Computed values

- alpha-quartz SiO2 (#154), C interstitial, charge -1, spin 1/2, about C1 symmetry, nucleus: O with 1 C at 1.33 Å and 1 Si at 1.84 Å, part of the defect, 1.33 Å from the atom with the most spin: hybrid DFT (HSE06) smallest-magnitude principal value of the ¹⁷O hyperfine tensor 0.41 MHz, ¹⁷O A-tensor eigenvalue of intermediate magnitude 2.01 MHz, ¹⁷O principal hyperfine coupling constant (largest in magnitude) -110 MHz, core-polarization contribution to the ¹⁷O isotropic hyperfine coupling constant 29.4 MHz
- monoclinic HfO2 (#14), complex of an O-site vacancy and an Y dopant on a Hf site, charge 0, spin 1/2, on the O site with 3 Hf at a mean 2.08 Å, about C1 symmetry, nucleus: O with 2 Hf at 2.02 to 2.04 Å and 1 Y at 2.23 Å, 3.68 Å from the atom with the most spin: hybrid DFT (HSE06) smallest-magnitude principal value of the ¹⁷O hyperfine tensor -4.50 MHz, ¹⁷O A-tensor eigenvalue of intermediate magnitude -4.70 MHz, ¹⁷O principal hyperfine coupling constant (largest in magnitude) -10.2 MHz, core-polarization contribution to the ¹⁷O isotropic hyperfine coupling constant 1.31 MHz